Computed values

DFT (r2SCAN) run on PdGa3 (No. 63) finished: ΔHf = -0.3 eV atom⁻¹
HSE06+D3(BJ) run on Sb2Se2Te (No. 160), P_Se (6-fold site), site fraction 1/14 finished: calculated largest spacing between adjacent energy levels near the Fermi level = 0.511 eV, calculated gap between the highest occupied and lowest unoccupied levels = 0.000 eV